DFT results

When a C substitutional in Si-I (neutral charge state) is calculated with PBEsol (partly with r2SCAN force constants) + T-matrix (remark: not checked against measurements), the resonance frequency for phonon scattering is 6.5 THz.
We ran HSE06 (partly with r2SCAN force constants) + T-matrix on Fe at the Si position in 4H-SiC (4H, hexagonal Si site, charge state +1, 1 unpaired electron) (remark: not checked against measurements; the defect's scattering is probably a little low; a weak resonance can come from the cell's size; leaves out scattering by the defect's spin or reorientation; from a small supercell, whose images affect the defect strongly) and found that its resonance frequency for phonon scattering is 6.0 THz.
We ran r2SCAN + T-matrix on the Mo interstitial in diamond (C) (neutral charge state) (remark: not checked against measurements) and found that its resonance frequency for phonon scattering is 7.1 THz.
We ran r2SCAN + T-matrix on H on O's site in wurtzite BeO in P63mc (charge +1) (remark: not checked against measurements; the defect's scattering is probably a little low; a weak resonance can come from the cell's size) and found that its resonance frequency for phonon scattering is 6.2 THz.
When the Cu interstitial in zinc-blende AlP (charge state +1) is calculated with r2SCAN + T-matrix (remark: not checked against measurements; the defect's scattering is probably a little low; a weak resonance can come from the cell's size), the resonance frequency for phonon scattering is 2.4 THz.
We ran PBEsol (partly with r2SCAN force constants) + T-matrix on C at the In position in cubic InAs in F4̄3m (charge state +1) (remark: not checked against measurements; the defect's scattering is probably a little low; a weak resonance can come from the cell's size; from a small supercell, whose images affect the defect strongly; the host's gap nearly or wholly closes in this functional) and found that its resonance frequency for phonon scattering is 2.5 THz.
When Ta on B's site in BN in F-43m (neutral, 2 unpaired electrons) is calculated with HSE06 (partly with r2SCAN force constants) + T-matrix (remark: not checked against measurements; leaves out scattering by the defect's spin or reorientation; the force constants are rough), the resonance frequency for phonon scattering is 2.5 THz.
We ran PBEsol (partly with r2SCAN force constants) + T-matrix on Zn at the Al position in cubic AlSb (charge state -1) (remark: not checked against measurements; the defect's scattering is probably a little low; a weak resonance can come from the cell's size) and found that its resonance frequency for phonon scattering is 1.4 THz.
We ran HSE06 (partly with r2SCAN force constants) + T-matrix on Ti at the Al position in wurtzite AlN in P6₃mc (charge state q = 0, spin S = 1/2) (remark: not checked against measurements; leaves out scattering by the defect's spin or reorientation) and found that its resonance frequency for phonon scattering is 4.6 THz.
We ran HSE06 (partly with r2SCAN force constants) + T-matrix on Na at the Si position in β-Si₃N₄ (charge state -3) (remark: not checked against measurements; the defect's scattering is probably a little low; a weak resonance can come from the cell's size; this method makes the pure crystal's conductivity far too high) and found that its resonance frequency for phonon scattering is 3.9 THz.
When Ge at the Ga position in α-Ga₂O₃ (charge state +1) is calculated with r2SCAN + T-matrix (remark: not checked against measurements; the defect's scattering is probably a little low; a weak resonance can come from the cell's size), the resonance frequency for phonon scattering is 3.6 THz.
When Ag at the Al position in corundum (Al₂O₃) (net charge -2, off-centre Ag in the optimised geometry) is calculated with HSE06 (partly with r2SCAN force constants) + T-matrix (remark: not checked against measurements; the defect's scattering is probably a little low; a weak resonance can come from the cell's size), the resonance frequency for phonon scattering is 2.6 THz.
When La at the In position in rhombohedral ZnInGaO₄ in R3m (modeled as ordered, uncharged defect) is calculated with HSE06 (partly with r2SCAN force constants) + T-matrix (remark: not checked against measurements; the real, disordered material conducts heat much less well), the resonance frequency for phonon scattering is 1.8 THz.
We ran HSE06 (partly with r2SCAN force constants) + T-matrix on the H interstitial in wurtzite ZnO (charge state +1) (remark: not checked against measurements; the defect's scattering is probably a little low; a weak resonance can come from the cell's size; rough, as an atom is too loosely held to be harmonic) and found that its resonance frequency for phonon scattering is 1.7 THz.
We ran PBEsol (partly with r2SCAN force constants) + T-matrix on Y at the B position in cubic BAs (charge-neutral defect, Y relaxed from the lattice site to an interstitial-like position next to a vacancy) (remark: not checked against measurements; from a small supercell, whose images affect the defect strongly) and found that its resonance frequency for phonon scattering is 2.4 THz.
We ran HSE06 (partly with r2SCAN force constants) + T-matrix on Ru at the B position in zinc-blende BP in F4̄3m (charge state +1) (remark: not checked against measurements; from a small supercell, whose images affect the defect strongly) and found that its resonance frequency for phonon scattering is 3.8 THz.